Simulation summary

crystal & space group & case & method & result \\
\hline
Sc3InGa2N6 & P3m1 & O substituting for N (site 5 of 6), 1 in 24 & DFT (PBEsol) & ΔE$_{sub}$ -2.61 eV \\
SbAsF$_6$ & Pm, #6 & Si on the As site (SiAs), 1 in 4 & PBE+D3(BJ) & total spin moment m$_s$ of the cell 1 Bohr magnetons \\
ordered InSb$_{0.25}$As$_{0.75}$ & I-42m, #121 & - & DFT (PBE) & volumetric mass density 6.768 g/cc; mean nearest-neighbour (NN) spacing 2.874 Å; lattice constant a 7.925 Å; c lattice constant 6.296 Å; average distance from Sb to its 6 nearest neighbors 3.090 Å; average distance from As to its 6 nearest neighbors 2.959 Å \\
Ni2SSe & P4mm & sheet, 5 layers & DFT-LDA & DOS within ~0.2 eV of E$_F$ 1.200 states/eV per atom \\